* orthorhombic LuRuAl (Pnma): r2SCAN meta-GGA formation energy -0.6 eV per atom
* orthorhombic Si7N8 (Imm2): r2SCAN meta-GGA computed band gap 2.2 eV
* LiInP2Se6 (P-31c): HSE06 hybrid DFT computed band gap 1.9 eV
* trigonal Zn2Ti5N4 (P-3m1): r2SCAN meta-GGA density 5.73 g/cm³, energy above competing phases 17 meV/atom, cohesive energy 5.62 eV/atom, states at Fermi level 0.52 per eV per atom
* monoclinic Sc2Ti5MoN8 (C2/m): r2SCAN meta-GGA density 5.61 g/cm³, cohesive energy 6.51 eV/atom, states at Fermi level 0.391 per eV per atom
* monoclinic Al2Te2Se (Cc), (10-1) surface plane, against: water: band alignment in G0W0 (on r2SCAN's bands) ionisation energy by G0W0 7.04 eV, electron affinity by G0W0 3.60 eV, margin for making hydrogen at pH 7 by G0W0 0.43 eV, margin for making oxygen at pH 7 by G0W0 1.79 eV, limiting margin for splitting neutral water by G0W0 at the most stable face 0.43 eV
* cubic IrPt7Si4 (P-43m): RPBE (remark: +2.60 eV on another face) adsorption energy of C by RPBE 3.08 eV
* SrCuZnGaS4 (P31): HSEsol computed least direct gap 2.90 eV, density 4.14 g/cm³, energy above competing phases 34 meV/atom